Simulation summary

[HSE06] Ta2Nb4Si5 in C2/c, Hf substituting for Ta, 1 in 8 (remark: doubtful: it includes the strain energy of another functional's geometry): substitution energy = 0.1 eV
[HSE06] 1T-ZrTe2 in P-3m1, Cr substituting for Zr, 1 in 9: density of states within about 0.4 eV of the Fermi level = 0.164 states/eV per atom, spin polarisation near the Fermi level = 4.40 %, net spin moment of the cell = 2.865 μB, largest spin moment on one atom = 3.388 μB